Calculated properties

At the isotropic Eliashberg theory in r²SCAN level, RbNb$_6$S$_8$ (No. 174) shows an isotropic Migdal–Eliashberg critical temperature of 0.7 K.

According to isotropic Eliashberg theory in PBEsol, Ti$_4$SiN$_3$ (No. 194) has an isotropic Migdal–Eliashberg critical temperature of 3.6 K.

According to isotropic Eliashberg theory in PBEsol, LiIn$_4$Se$_5$ (No. 87) has an isotropic Migdal–Eliashberg critical temperature of 2.5 K.

At the Eliashberg theory (on r²SCAN's linear response, with PBEsol's spin-orbit correction) level, TlPb (P63/mmc) (spin-orbit: if heavy) shows an isotropic Migdal–Eliashberg critical temperature of 7.1 K, a r2SCAN superconducting critical temperature from the anisotropic Eliashberg equations with any spin–orbit coupling (SOC) correction applied of 7.3 K, a logarithmic average phonon frequency ω$_{log}$ in r2SCAN, including any spin-orbit correction of 4.0 meV, a Sommerfeld coefficient γ (r2SCAN, SOC-corrected where applicable) of 7.72 mJ/(mol K²), a clean-limit London penetration depth (r2SCAN, with any spin-orbit correction) of 56 nm and a clean-limit coherence length (r2SCAN, with any SOC correction) of 42 nm.